Simulation summary

* Mg$_{2}$Pb$_{2}$SnS$_{5}$ (R3m), at 4 gigapascals: r2SCANh computed smallest direct gap 1.350 eV
* Ca$_{4}$GeSe$_{5}$ (I4): PBEsol computed smallest direct gap 2.089 eV
* K$_{2}$H$_{2}$Te (C2/c): DD-RSH-CAM computed smallest direct gap 5.272 eV
* CsK2I3 (P-3m1): PBEsol computed smallest direct gap 3.818 eV
* Ga5AlP4As2 (P3m1): HSE12+SOC computed smallest direct gap 1.881 eV
* GeSi9 (R3m): PBEsol computed smallest direct gap 1.349 eV
* KSrP (R-3m): PBE0-1/3 computed smallest direct gap 2.467 eV
* Sr$_{2}$MgTeO$_{6}$ (C2/m), lattice parameters set to Sr$_{2}$PdTeO$_{6}$ values: LDA computed smallest direct gap 2.328 eV
* Cd$_{3}$ZnS$_{4}$ (P$\bar{4}$3m): rev-vdW-DF2 computed smallest direct gap 1.086 eV
* K2NiF4-type Sr$_{2}$TiO$_{4}$, [110], [001] shear strain component = +3.6%: HSE06 computed smallest direct gap 3.627 eV
* Rb$_{2}$CdF$_{2}$Cl$_{2}$ (I4/mmm), at 4.5 gigapascals: vdW-DF3-opt2 computed smallest direct gap 4.112 eV
* ScAl$_{5}$N$_{6}$ (P$\bar{4}$m2), biaxial ε$_{∥}$ = -1.6%, (110) plane: DD-RSH-CAM computed smallest direct gap 4.730 eV
* BaAsH (R3m), lattice parameters set to BaPH values: PBEsol computed smallest direct gap 0.845 eV
* RbAg$_{3}$Te$_{2}$ (P$\bar{3}$m1), biaxial ε$_{∥}$ = +0.8%, (0001) plane: HSE06 computed smallest direct gap 2.766 eV
* Ag$_{2}$CdZrTe$_{4}$ (I$\bar{4}$2m): LDA computed smallest direct gap 0.702 eV
* HgZn$_{2}$SSe$_{2}$ (Cm): r2SCAN computed smallest direct gap 0.892 eV
* Li$_{4}$OI$_{2}$ (I4/mmm): HSE06 computed smallest direct gap 5.518 eV
* SnMoS$_{4}$ (R3m): HISS computed smallest direct gap 1.330 eV
* PbSn$_{2}$ZnS$_{4}$ (Cm): HSE06 computed smallest direct gap 1.831 eV, hole mass (harmonic mean over directions) 0.621 m_e, shear modulus (Hill average) 14.52 GPa, Young's modulus (Hill average) 36.66 GPa, Poisson's ratio (Hill average) 0.263, longitudinal speed of sound in a polycrystal 2.962 km/s
* Mg$_{2}$CdZnTe$_{4}$ (R3m): B1WC computed smallest direct gap 2.066 eV
* CsC (Immm): WC computed smallest direct gap 3.427 eV
* Al$_{2}$O$_{3}$ (R3m), lattice parameters set to Ga$_{2}$O$_{3}$ values: PBEsol computed smallest direct gap 3.018 eV; vs measured: unstrained Al2O3 (hR10, R-3c): band gap = 8.7 eV (ceramic, >99% purity)
* Rb2TiF6 (Fm-3m), on the lattice of Cs2TiF6: B3PW91 computed smallest direct gap 7.484 eV, median energy of the optical transitions 15.15 eV
* β-Al$_{2}$TiO$_{5}$ (Cmcm), biaxial ε$_{∥}$ = +1.5%, (100) plane: TASK computed smallest direct gap 4.099 eV